Calculated properties

Formula	Space group	Case	Theory	Result
AgCrSeTe	R3m, #160	at a pressure of 4 GPa	DFT-LDA	magnetization M 0.7 μB per atom
Ruddlesden-Popper Sr$_{2}$SnO$_{4}$	I4/mmm, #139	-	PET-OMAD-S (machine-learned potential)	lowest Γ-point phonon frequency excluding acoustic modes (imaginary reported as negative) 79.62 cm-1
Co$_{4}$Cu$_{3}$Al$_{7}$	P3m1, #156	-	MACE-MPA-0 (machine-learned potential)	Voigt–Reuss–Hill shear modulus 51.52 GPa; E$_{VRH}$ 136.3 GPa; stiffness matrix element C11 179.9 GPa; stiffness matrix element C12 94.83 GPa; stiffness matrix element C13 92.34 GPa; stiffness matrix element C33 247.5 GPa
Cs$_{4}$RhCuC$_{4}$	P$\bar{3}$m1, #164	(11$\bar{2}$0) biaxial strain, ε$_{∥}$ = +4.5%, ε$_{⊥}$ = 0	vdW-DF	energy difference ΔE with respect to the unstrained lattice 41.30 meV atom⁻¹; average in-plane stress (σ$_{xx}$ + σ$_{yy}$)/2 (tensile > 0) 4.254 GPa